Calculated properties

formula, space group, case, method, minimum N-Si distance [Å], minimum N-V distance [Å], distance between the N atom and the closest V site of the perfect lattice [Å], jump length λ of the nitrogen atom [Å]
VSi2, P6222, "N migration by the interstitial mechanism, at the highest saddle for diffusion in three dimensions, N next to 3 Si and 1 V", r2SCAN, 1.81, 1.84, 1.53, 1.56